First-principles data

the reaction Ru(CH2CHCHCH2)* + O* → Ru* + CH2CHCHCH2O* on Ru(10-15)
functional: harmonic transition-state theory on rev-vdW-DF2
remark: this method missed its lab check on barriers; an earlier saddle may be higher
log10 of the forward rate coefficient in s⁻¹ per surface site at 200 °C, for unit coverages of the reactants: -12.7
log10 of the forward rate coefficient in s⁻¹ per surface site at 300 °C, for unit coverages of the reactants: -8.2
log10 of the forward rate coefficient in s⁻¹ per surface site at 400 °C, for unit coverages of the reactants: -5.1
lg(k_rev/s⁻¹) at 300 °C, site-normalised, unit coverages: 2.0